{"compound": "clean Ru(0001) surface", "system": "reaction HfCp(NMe2)3 → Hf(C5H5)(NMe2)2* + NMe2* (HfCp(NMe2)3 = (cyclopentadienyl)tris(dimethylamido)hafnium), 1.01 nm² cell", "method": "r²SCAN+rVV10", "remark": "not checked against measurements", "ΔE, separated reactants → adsorbed products [eV]": -2.79}